Computed values

When the (11-20) surface of MnCoGe [P63/mmc] (6.0 Å film) is calculated with DFT-PBEsol, the E_vac − EF is 4.8 eV.
When Eu2Ir3Pt [R-3m] is calculated with mBEEF, the total magnetic moment per atom is 2.2 Bohr magnetons per atom.
We ran r2SCAN+rVV10+SOC on the (001) Ta2WC3 surface [I4/mmm, tetragonal] (6.6 Å film) and found that its E_vac − EF is 3.7 eV.
When a Mn-on-vanadium substitution in L12 VRh3 (1 in 8) is calculated with DFT-PBEsol, the substitutional energy is 1.2 eV.